Calculated properties

InAu2Sc (Fm-3m); r²SCAN; density of states at the Fermi level with spin-orbit coupling 0.44 per eV per atom
La2AsIBr (P3m1); r²SCAN+rVV10; density of states at the Fermi level with spin-orbit coupling 0.35 per eV per atom